Simulation summary

r²SCAN+rVV10 gives a short-circuited Mo(110)/ZrO2(001)/Mo(110) capacitor with a polar Pca2_1 film (8 cation planes thick, bcc Mo strained to fit the film, abrupt single-domain model, polarization counted from cubic fluorite, with 1/2 F added for each outermost cation at its top interface, polarized away from the top interface, at the interface that the polarization points away from) (remark: not checked against measurements) a distance from the film's outermost cations to the electrode's first plane of 3.01 Å, a buckling of the electrode's first plane of 0.41 Å, a Bader charge of the nearer half of the electrode of 4.71 e/nm², a mean Bader charge of the film's outermost F of -0.79 e, a mean Bader charge of the film's outermost O of -1.23 e and a greatest height of the film's F beyond its outermost cations of 1.33 Å.

r²SCAN+rVV10 predicts that the SrNbO3(001)/wz-GaN(0001)/SrNbO3(001) heterostructure in short circuit with SrO electrode termination at both interfaces (8 cation planes thick, cubic perovskite SrNbO3 strained to fit the film, abrupt single-domain model, at the interface that the polarization points away from) (remark: not checked against measurements; an electrode reconstructed) has a distance from the film's outermost cations to the electrode's first plane of 3.04 Å, a buckling of the electrode's first plane of 1.04 Å, a Bader charge of the nearer half of the electrode of 4.63 e/nm², a mean Bader charge of the film's outermost N of -1.66 e and a greatest height of the film's N beyond its outermost cations of 0.73 Å.

r²SCAN+rVV10 predicts that a shorted MIM capacitor with a wurtzite Al0.67Sc0.33N(0001) dielectric and W(110) electrodes (8 cation planes thick, ordered alloy with zigzag chains of the rarer cation, bcc W strained to fit the film, abrupt single-domain model, with 2/3 N added for each outermost cation at its top interface, polarized away from the top interface, at the interface that the polarization points away from) (remark: not checked against measurements; an electrode reconstructed) has a distance from the film's outermost cations to the electrode's first plane of 3.11 Å, a buckling of the electrode's first plane of 1.66 Å, a Bader charge of the nearer half of the electrode of 11.98 e/nm², a mean Bader charge of the film's outermost N of -1.73 e and a greatest height of the film's N beyond its outermost cations of 3.66 Å.

r²SCAN+rVV10 predicts that ferroelectric orthorhombic (Pca2_1) Hf0.5Zr0.5O2(111) sandwiched between short-circuited Rh(111) electrodes (6 cation planes thick, ordered alloy, fcc Rh strained to fit the film, abrupt single-domain model, polarization counted from cubic fluorite, with 1/2 O removed and 1/2 N added for each outermost cation at its top interface, polarized toward the top interface, at the interface that the polarization points toward) (remark: not checked against measurements) has a distance from the film's outermost cations to the electrode's first plane of 2.54 Å, a buckling of the electrode's first plane of 0.14 Å, a Bader charge of the nearer half of the electrode of -0.25 e/nm², a mean Bader charge of the film's outermost N of -1.25 e, a mean Bader charge of the film's outermost O of -1.28 e and a greatest height of the film's N beyond its outermost cations of 1.26 Å.

r²SCAN+rVV10 predicts that a shorted capacitor of wurtzite Al0.67Sc0.33N (0001) on Pt(111) and under W-ended WN(0001) (8 cation planes thick, ordered alloy with zigzag chains of the rarer cation, fcc Pt and NiAs-type WN strained to fit the film, abrupt single-domain model, polarized toward the top interface, at the interface that the polarization points toward) (remark: not checked against measurements) has a distance from the film's outermost cations to the electrode's first plane of 2.58 Å, a buckling of the electrode's first plane of 0.24 Å, a Bader charge of the nearer half of the electrode of -3.75 e/nm², a mean Bader charge of the film's outermost N of -2.21 e and a greatest height of the film's N beyond its outermost cations of -0.42 Å.

r²SCAN+rVV10 gives a polar Pca2_1 Hf0.5Zr0.5O2(001) slab between the O faces of two RuO2(100) electrodes shorted together (8 cation planes thick, ordered alloy, rutile RuO2 strained to fit the film, abrupt single-domain model, polarization counted from cubic fluorite, with 1/2 O removed and 1/2 F added for each outermost cation at its top interface, polarized away from the top interface, at the interface that the polarization points away from) (remark: not checked against measurements; the film reconstructed here) a distance from the film's outermost cations to the electrode's first plane of 1.65 Å, a buckling of the electrode's first plane of 0.40 Å, a Bader charge of the nearer half of the electrode of -1.62 e/nm², a mean Bader charge of the film's outermost F of -0.73 e, a mean Bader charge of the film's outermost O of -1.15 e and a greatest height of the film's F beyond its outermost cations of 1.51 Å.

r²SCAN+rVV10 predicts that a short-circuited Mo(110)/Hf0.5Zr0.5O2(001)/Mo(110) capacitor with a polar Pca2_1 film (8 cation planes thick, ordered alloy, bcc Mo strained to fit the film, abrupt single-domain model, polarization counted from cubic fluorite, with Mo in place of all the outermost cations and 1 O added for each outermost cation at its top interface, polarized toward the top interface, at the interface that the polarization points away from) (remark: not checked against measurements) has a distance from the film's outermost cations to the electrode's first plane of 2.81 Å, a buckling of the electrode's first plane of 0.25 Å, a Bader charge of the nearer half of the electrode of 3.17 e/nm², a mean Bader charge of the film's outermost O of -1.24 e and a greatest height of the film's O beyond its outermost cations of 1.50 Å.

r²SCAN+rVV10 predicts that a P4mm PbZr0.5Ti0.5O3(001) slab between two LaO-terminated LaNiO3(001) electrodes held at the same potential (17 cation planes thick, ending in (Zr,Ti)O2, ordered alloy, cubic perovskite LaNiO3 strained to fit the film, abrupt single-domain model, at the interface that the polarization points toward) (remark: not checked against measurements; the electrode is strained by up to 5.1%) has a distance from the film's outermost cations to the electrode's first plane of 2.19 Å, a buckling of the electrode's first plane of 0.69 Å, a Bader charge of the nearer half of the electrode of -0.25 e/nm², a mean Bader charge of the film's outermost O of -1.32 e and a greatest height of the film's O beyond its outermost cations of -0.25 Å.